Simulation summary

r2SCAN+D3(BJ)-ATM run on Ca2Pd2Sn in Immm, orthorhombic finished: heat of formation = -0.83 eV per atom
PBEsol run on ordered GeS0.5Te0.5 in Cm, monoclinic, +0.5% biaxial strain in the (100) plane (remark: without LO-TO splitting) finished: highest optical phonon frequency at Γ = 208 cm^-1
PBEsol run on InAlBAs3 in Pmn21 finished: V/N = 20.9 Å³/atom
mBEEF run on Hf2CAs in R3m finished: DOS within ~0.2 eV of EF = 0.555 states/eV per atom, ⟨vF⟩ = 4.162 10⁵ m/s
WC run on Zr2Al in Amm2, orthorhombic finished: DOS within ~0.4 eV of EF = 0.842 states/eV per atom
HISS run on Nb5Fe in P4/mmm, tetragonal, +0.8% biaxial strain in the (001) plane finished: total magnetic moment per atom = 0.02 μ_B/atom
LDA run on ordered Cd0.25Hg0.75Te in I-42m, tetragonal finished: V/N = 33.5 Å³/atom
vdW-DF-C09 run on RhPd3Zn4 in P4/mmm, tetragonal finished: V/N = 13.5 Å³/atom